Simulation summary

We ran rev-vdW-DF2 on cyclo[CCCH₂CH₂CCCHCH](ads) + O(ads) → cyclo[CCCH₂CHCCCHCH](ads) + OH(ads) on Ir(100) and found that its breaking C-H bond distance at the TS is 1.55 angstrom, its H-O separation at the saddle point for the nascent bond is 1.11 angstrom, its magnitude of the imaginary vibrational wavenumber at the saddle point, slab kept rigid is 833 cm⁻¹, its net adsorbate charge at the transition state from Bader analysis is -1.20 e and its zero-point energy contribution to the forward activation barrier is -0.18 eV.
We ran rev-vdW-DF2 on the reaction CpH* → (Cp)* + H* on Al/Cu-terminated η2-CuAl(001) (axes b < c < a) and found that its breaking C-H bond distance at the TS is 1.70 angstrom, its magnitude of the imaginary vibrational wavenumber at the saddle point, slab kept rigid is 644 cm⁻¹, its net adsorbate charge at the transition state from Bader analysis is -1.45 e and its zero-point energy contribution to the forward activation barrier is -0.17 eV.
We ran rev-vdW-DF2 on the reaction Ru(C6H6)(chd)* → Ru(cyclo[CH2CHCHCHCHCH])(C6H6)* + H* on Al-terminated RuAl(100) precovered with 6.2 CH3 per nm² (1.61 nm² cell, chd: 1,3-cyclohexadiene) and found that its breaking C-H bond distance at the TS is 1.93 angstrom, its magnitude of the imaginary vibrational wavenumber at the saddle point, slab kept rigid is 233 cm⁻¹, its net adsorbate charge at the transition state from Bader analysis is 0.04 e and its zero-point energy contribution to the forward activation barrier is -0.09 eV.
When cleavage of CH₂OH* into CHOH* + H* on a D0₂₃ ZrAl₃(110) slab terminated by Al is calculated with rev-vdW-DF2, the breaking C-H bond distance at the TS is 1.67 angstrom, the magnitude of the imaginary vibrational wavenumber at the saddle point, slab kept rigid is 1037 cm⁻¹, the net adsorbate charge at the transition state from Bader analysis is -1.64 e and the zero-point energy contribution to the forward activation barrier is -0.18 eV.